Computed values

r²SCAN+rVV10 gives the etch step (*O)2(*S)SiF + HF(g) + HF(g) → (*O)2SiF2 + *SH + HF(g) (HF breaking the Si-S back bond, with a second HF as the proton's relay; S in place of one of the site's O neighbours) on α-cristobalite SiO2(101) with 4.9 single silanols per nm² (1.63 nm² cell) (remark: not checked against measurements) a total adsorption energy of the two co-adsorbed reactants (negative for exothermic adsorption) of -1.15 eV, a ΣE(isolated products) − ΣE(isolated reactants) of -0.20 eV, a ΔE (separated reactants → adsorbed products) of -0.51 eV and a desorption energy E_des of the volatile product of 0.31 eV.